First-principles data

BP (F-43m) with Ge on 1.56% of the P sites (6.7×10²⁰ cm⁻³) (periodic array of neutral dopants, at the undoped r2SCAN lattice, no spin-orbit coupling) was studied in r2SCAN (remark: not checked against measurements), where its Fermi level below the valence band edge (undoped host with as many holes in rigid bands) equals 0.229 eV and its density of states at the Fermi level (undoped host with as many holes in rigid bands) equals 4.5e+21 per eV per cm³.